Calculated properties

- 4H-SiC, N interstitial defect neighboring an O interstitial defect, in its lowest form at each charge: HSE06 (remark: not checked against measurements) trace of the relaxation volume tensor for q = +1, E_F at the VBM 17.4 Å³, relaxation volume in charge state +1 with the Fermi level at the conduction band minimum 17.7 Å³, sensitivity of the defect formation energy to biaxial tensile strain in the (001) plane, charge state +1, electron chemical potential at the VBM -272 meV/%, lowest slope of formation energy vs. tensile strain among defect orientations, uniaxial stress along [100], charge +1, Fermi level at the valence band maximum -153 meV/%, max ∂E_form/∂ε for [100] uniaxial stress, tension positive, maximum taken over orientations, charge state q = +1, ε_F = VBM -21 meV/%